Task: estimate the DFT (r2SCAN) result for CuSbO3F (space group P-1).
Answer: energy above hull (E_hull) 112 meV/atom, E_coh per atom 4.00 eV atom⁻¹, mass per unit volume 5.78 g cm⁻³ and formation energy E_f calculated with spin–orbit coupling (SOC) -1.357 eV atom⁻¹